[r2SCAN molecular dynamics] bare a-InGaZnO₄ surface, one impact of a neutral 35 eV Ar atom, impact along the surface normal, aimed at 0.1 Å from the centre of the broadest gap between the top-lying atoms, b = 1.13 Å relative to O 1.8 Å below the top and b = 1.83 Å relative to Zn 2.4 Å below the top, slab at 0 K (remark: not checked against measurements; one trajectory, not a mean; a learned potential made the glass): count of broken slab bonds among the remaining atoms after relaxation = 10, newly formed bond count in the slab among the atoms that remain, after relaxation = 13